The (110) surface of LuAu2In (space group Fm-3m) (7.4 Å film) was studied in DFT (PBE), where its workfunction equals 4.05 eV.
Within DFT (PBEsol), a neutral Al vacancy in CoAl (space group R-3m) (32-atom cell, Al-rich) is found to have a defect formation energy of 1.99 eV.
A (110) slab of RuNiAl₂ (space group P4/mmm) (slab thickness = 4.2 Å) was studied in DFT (PBEsol), where its surface energy equals 2.31 J/m2.
Within HSE06@PBE, the (110) surface of PbSnO2 (space group Imma) (3.9 Å film) is found to have a calculated direct gap E_g,dir of 2.469 eV.
Within r²SCAN+D3(BJ)-ATM, LaSiGeTaO₈ (space group I4̄m2) is found to have an elastic constant C33 of 413.5 GPa, an elastic constant C44 of 69.82 GPa, an ω_max(Γ) of the simulation cell of 1042 cm-1, an energy of mixing ΔE_mix (reference states: LaSi₂TaO₈ and LaGe₂TaO₈, both in space group I4̄m2) of -11.53 meV/atom, a Poisson's ratio ν_H in the Hill approximation of 0.330 and a polycrystalline longitudinal sound velocity of 6.986 km/s.
Within r²SCAN+D3(BJ), ordered SnS₁.₅Se₀.₅ (space group P3m1) is found to have a lattice parameter a of 3.700 angstrom and a c-axis lattice parameter of 24.07 angstrom.
Within rVV10, a (0001) slab of β-Si₃N₄ (space group P6₃/m) (slab thickness = 4.4 Å) is found to have a calculated direct gap E_g,dir of 1.333 eV. In experiments on bulk Si3N4 (c (cubic), Fd-3m), the band gap is 4.8 eV.
Within SCAN, a (110) slab of zincblende AlN (slab thickness = 10.9 Å) (remark: doubtful: it includes the strain energy of another functional's geometry) is found to have a surface energy of 2.50 J/m2.
Within DFT (PBEsol), a (112̄0) slab of ordered In₀.₅Al₀.₅As (space group P3m1) (slab thickness = 8.3 Å) is found to have a calculated electronic band gap of 1.41 eV.
A (010) film of Sn2GeSi (about 8 Å thick (on the ordered crystal's own axes), with Pb for the outermost Ge) was studied in DFT (PBEsol), where its density of electronic states g(E) within roughly 0.2 eV on either side of the Fermi level equals 0.465 states/eV per atom.
Na4Cl3Br (space group Immm) (under -0.75% of biaxial strain in the (100) plane) was studied in DFT (PBE), where its lattice parameter a equals 5.738 angstrom, its length of lattice vector b equals 5.803 angstrom and its c-axis lattice parameter equals 11.45 angstrom.
Sc substituting for Hf in HfRh3 (space group Pm-3m) (1 in 8) was studied in revTPSS (remark: doubtful: it includes the strain energy of another functional's geometry), where its substitution energy E_sub equals 0.84 eV.
Substitutional N on the O site in YAgO₂ (space group P6₃/mmc) (on 1 of 16 sublattice sites) was studied in vdW-DF-C09, where its net spin magnetization integrated over the cell equals 1 Bohr magnetons and its largest local magnetic moment (spin contribution) equals 0.521 Bohr magnetons.
A (100) slab of In₂GaAs₃ (space group Imm2) (slab thickness = 8.4 Å) was studied in DFT (PBEsol), where its surface energy equals 0.56 J/m2.
Within r2SCAN meta-GGA, ordered Ta₀.₇₅Nb₀.₂₅N (space group C2) is found to have a V/N of 10.8 A^3/atom.
Within DFT (PBE), a (110) slab of gupeiite (Fe₃Si) (slab thickness = 9.9 Å) is found to have a density of electronic states g(E) within roughly 0.2 eV on either side of the Fermi level of 0.904 states/eV per atom, a spin polarisation in the vicinity of the Fermi level of -30.13 % and a largest local magnetic moment (spin contribution) of 2.619 Bohr magnetons.